{"formula": "beta-Si3N4", "case": "starting from the P63 structure", "xc": "DFT (PBE)", "remark": "doubtful: it includes the strain energy of another functional's geometry", "energy relative to the P63/m phase [meV atom⁻¹]": -0.01}
{"formula": "phenacite-type Ge3N4", "case": "starting from the P63 structure", "xc": "r2SCAN+D3(BJ)", "remark": "doubtful: it includes the strain energy of another functional's geometry", "energy relative to the P63/m phase [meV atom⁻¹]": 0.03}
{"formula": "Sn3N4", "sg": "I-43d, #220", "xc": "DFT (PBE)", "remark": "doubtful: it includes the strain energy of another functional's geometry", "energy relative to the P63/m phase [meV atom⁻¹]": -9.50}